DFT results

At the r²SCAN level, tetragonal W<sub>4</sub>VNb [P4/mmm, tetragonal] shows a field gradient Vzz (Nb) of 1.70 ×10²¹ V/m², a field gradient's asymmetry (Nb) of 0.00, a quadrupole coupling size (Nb) of 13.2 MHz, a highest NQR line (Nb) of 2.20 MHz, a field gradient Vzz (V) of -0.32 ×10²¹ V/m² and a field gradient's asymmetry (V) of 0.00.
According to r²SCAN, orthorhombic Ga<sub>2</sub>Cu<sub>3</sub>Ti<sub>3</sub> [Pmmm, orthorhombic] has a field gradient Vzz (Ga) of 5.00 ×10²¹ V/m², a field gradient's asymmetry (Ga) of 0.12, a quadrupole coupling size (Ga) of 20.7 MHz and a highest NQR line (Ga) of 10.4 MHz.
According to r²SCAN, monoclinic CrVSi<sub>4</sub> [C2/m, monoclinic] has a field gradient Vzz (V) of -3.35 ×10²¹ V/m², a field gradient's asymmetry (V) of 0.48, a quadrupole coupling size (V) of 4.22 MHz, a highest NQR line (V) of 0.882 MHz, a field gradient Vzz (Cr) of -3.15 ×10²¹ V/m² and a field gradient's asymmetry (Cr) of 0.30.
According to r²SCAN, NbCo [Pnma] has a field gradient Vzz (Nb) of -5.14 ×10²¹ V/m², a field gradient's asymmetry (Nb) of 0.36, a quadrupole coupling size (Nb) of 39.8 MHz, a highest NQR line (Nb) of 6.56 MHz, a field gradient Vzz (Co) of 3.88 ×10²¹ V/m² and a field gradient's asymmetry (Co) of 0.41.